Calculated properties

r2SCAN+rVV10 predicts that arsenopyrite-type RuSbTe in P21/c has a density of 8.80 g/cm^3 and an atomization energy per atom of 4.37 eV/atom. In experiments on it, the density is 8.87 g/cm³ (arsenopyrite type, 298 K, X-ray density).